Task: estimate the r2SCAN+rVV10 result for C15H6CuN7S (Pmn21, no. 31).
Answer: modulus of the sulfur nuclear quadrupole coupling e²Qq/h 36.2 MHz and frequency of the uppermost S NQR line 18.3 MHz

Q: What does DFT-r2SCAN give for AlNi2Sc8 (C2/m, no. 12)?
A: The modulus of the aluminum nuclear quadrupole coupling e²Qq/h is 9.21 MHz and the frequency of the uppermost Al NQR line is 2.50 MHz.

Task: estimate the DFT-r2SCAN result for LiAsTeO6 (P-31c).
Answer: modulus of the arsenic nuclear quadrupole coupling e²Qq/h 14.7 MHz, frequency of the uppermost As NQR line 7.36 MHz, principal EFG component Vzz at the Te site 5.51 ×10²¹ V/m², (Vxx − Vyy)/Vzz at the Te site 0.00, principal EFG component Vzz at the O site -12.5 ×10²¹ V/m² and (Vxx − Vyy)/Vzz at the O site 0.84

Q: What does r2SCAN+rVV10 give for CrKSe4Sn (Pm, no. 6)?
A: The modulus of the chromium nuclear quadrupole coupling e²Qq/h is 2.10 MHz, the frequency of the uppermost Cr NQR line is 1.14 MHz, the principal EFG component Vzz at the Sn site is -1.16 ×10²¹ V/m² and the (Vxx − Vyy)/Vzz at the Sn site is 0.05.